First-principles data

crystal	space group	case	functional	formation energy E_f of the defect with charge 0 for a Fermi level at the top of the valence band [eV]	formation energy E_f of the defect with charge -1 for a Fermi level at the top of the valence band [eV]	formation energy E_f of the defect with charge -2 for a Fermi level at the top of the valence band [eV]
AlGaAg2Te4	I-4, No. 82	Ga_Al center, in the growth that favours it most	r2SCAN+rVV10 with HSE06 band edges	-0.01	2.03	4.11